Simulation summary

Ga5Cl9 (R-3c), at 6 GPa; r2SCAN; average electron effective mass 0.47 m₀
Mn2SrBaO6 (P-6m2), ISPIN = 1; PBEsol; mean atomic volume 12.4 Å3/atom